First-principles data

surface step CHCCHO* + O* → CHCCO* + OH* on the (111) face of copper; optB88-vdW//rev-vdW-DF2 (remark: not checked against measurements); ΔrE for separately adsorbed species -0.17 eV
pristine TiN(100), reaction [C4H9S]* + MoCp2H2 → H* + [C4H9S]MoH(C5H5)2 (MoCp2H2 = bis(cyclopentadienyl)dihydridomolybdenum) at a full inhibitor layer of butanethiol (bound by BuSH → C4H9S* + ½ H2; 5.6 per nm²), less one molecule per cell,, in-plane cell area 1.78 nm²; rev-vdW-DF2//r²SCAN+rVV10 (remark: not checked against measurements; other bonds change too; the reference layer relaxed to a lower form); ΔE, separated reactants → adsorbed products 1.32 eV; reaction energy from the separated reactants to the separated products 2.03 eV